First-principles data

The (11-20) surface of Y2PdAs2 (P63mc) (6.4 Å film) was studied in HSE06 hybrid DFT, where its calculated band gap equals 0.40 eV.